When near-interface C_O in an a-SiO₂/a-InGaZnO₄ stack (distance from interface 1 into the amorphous InGaZnO₄: 1.7 Å) is calculated with TASK (remark: one site in one model; the glass itself may hold the carrier; includes a wider rearrangement of the stack; an unsure charge correction; its depth differs with its charge; the same calculation in HSE06 missed its lab check), the Fermi level above the amorphous InGaZnO₄ VBM at which charge states +6 and +4 have equal formation energy is 1.73 eV.